| Crystal | Symmetry | Case | Method | Result |
|---|---|---|---|---|
| CaIrO3-type magnesium metagermanate | - | Cl interstitial | r2SCAN, against HSE06's band edges | donor ionization energy 0.41 eV; acceptor ionisation energy (E_A − E_V) 4.32 eV; deepest defect transition level, from the nearer of the VBM and CBM 1.26 eV |
| Ca3ZnO | Pm-3m | - | DFT (r2SCAN) | cell volume per atom 22.2 A^3/atom |
| BaGaBi₂ | C2/c, monoclinic | - | r2SCAN+rVV10 | formation enthalpy -0.59 eV/atom |
| CaMo₂O₄ | I4̄m2, tetragonal | - | hybrid DFT (HSE06) | theoretical band gap E_g 2.18 eV |
| Ta2PdS6 | C2/m | - | optB86b-vdW | formation enthalpy -0.92 eV/atom |
| Sc₄SeS₄ | C2/m, monoclinic | - | r2SCAN+rVV10 | theoretical band gap E_g 0.00 eV |
| ErIrIn | P6̄2m, hexagonal | - | DFT (r2SCAN) | lowest antisite pair formation energy 1.31 eV |
| Ti2Nb3B6 | Amm2 | - | DFT (r2SCAN) | cell volume per atom 10.5 A^3/atom |